Q: What does DFT (r2SCAN) give for the (310) face of Co₃Th₃Sb₄ [I4̄3d]?
A: The surface energy γ is 1.15 J/m2.

Q: What does DFT (r2SCAN) give for the (101̄1) face of W₂O₇ [R3]?
A: The surface energy γ is 0.67 J/m2.

Task: estimate the r2SCAN+rVV10 result for the (114) face of PbCs [I4₁/acd] (remark: perhaps lowered by a distortion).
Answer: surface energy γ 0.34 J/m2

Q: What does DFT (r2SCAN) give for the (012) surface of Zr2Sn [Pnma]?
A: The surface energy γ is 1.53 J/m2.

Task: estimate the DFT (r2SCAN) result for the (011̄5) face of Zr₂HfScN₄ [R3̄m].
Answer: surface energy γ 2.03 J/m2

Q: What does DFT (r2SCAN) give for the (100) face of Al₇CuZr₄ [P2/m]?
A: The surface energy γ is 1.91 J/m2.

Task: estimate the DFT (r2SCAN) result for the (110) face of TaAlPbBaO₆ [F4̄3m].
Answer: surface energy γ 1.09 J/m2

Task: estimate the DFT (r2SCAN) result for the (101) surface of Ag20Bi3RhF32 [I-42m] (remark: perhaps lowered by a distortion).
Answer: surface energy γ 0.34 J/m2

Task: estimate the DFT (r2SCAN) result for the (012) surface of MgOsB2 [Pnma].
Answer: surface energy γ 2.00 J/m2

Task: estimate the DFT (r2SCAN) result for the (100) face of La₂SrO₄ [Pnma].
Answer: surface energy γ 0.83 J/m2

Task: estimate the DFT (r2SCAN) result for the (010) face of Cd₉Au₂PtPd₆ [Cmmm].
Answer: surface energy γ 1.05 J/m2

Task: estimate the DFT (r2SCAN) result for the (211) face of scheelite-type lutetium orthovanadate [I4₁/a].
Answer: surface energy γ 1.06 J/m2

Task: estimate the DFT (PBEsol) result for the (101̄4) face of Sc₄Au₃AgO₈ [R3̄m].
Answer: surface energy γ 1.57 J/m2

Task: estimate the DFT (r2SCAN) result for the (011̄3) face of Al₂Ir₂Os₄ZrHf₂Si [P3̄m1].
Answer: surface energy γ 2.73 J/m2

Q: What does r2SCAN+rVV10 give for the (021) surface of Ta2FeCoSiSb [Pmn21] (no spin) (remark: may be polar)?
A: The surface energy γ is 2.65 J/m2.

Q: What does DFT (r2SCAN) give for the (011̄) face of VBi₃O₇ [P1̄]?
A: The surface energy γ is 0.46 J/m2.

Q: What does DFT (r2SCAN) give for the (101̄7) face of ThLaB₄C₂ [R3̄m]?
A: The surface energy γ is 1.65 J/m2.

Q: What does DFT (r2SCAN) give for the (100) face of Ta₃TiLiN₅ [C2/m]?
A: The surface energy γ is 2.26 J/m2.

Task: estimate the DFT (r2SCAN) result for the (011) face of OsCu₈Si₃Se₁₂ [P1].
Answer: surface energy γ 0.39 J/m2

Task: estimate the DFT (r2SCAN) result for the (210) face of AlGaAc₂O₆ [P4/mmm].
Answer: surface energy γ 1.61 J/m2

Task: estimate the DFT (r2SCAN) result for the (010) surface of Cu3MgGaSnO6 [C2] (remark: may be polar).
Answer: surface energy γ 1.12 J/m2

Task: estimate the DFT (r2SCAN) result for the (100) face of Hg₂Mg₂Ag₂Tl₃LiS₁₀ [C222].
Answer: surface energy γ 0.42 J/m2

Task: estimate the r2SCAN+rVV10 result for the (101̄2) face of ε-indium monoselenide (remark: may be polar).
Answer: surface energy γ 0.68 J/m2

Q: What does r2SCAN+rVV10 give for the (210) surface of RhTe2 [Pa-3]?
A: The surface energy γ is 0.79 J/m2.